First-principles data

The band of the bend of SiH bonded to three Si (8 modes per cell) at the reacting site after the step GeCl4(g) → GeCl3* + Cl* (at two bonded surface atoms (bare Si and bare Si)) on Si(110) surface with all other sites capped by H (1.3 nm² cell) was studied in rev-vdW-DF2 (remark: the product may have lower forms), where its harmonic wavenumber (intensity-weighted mean) equals 608 cm-1.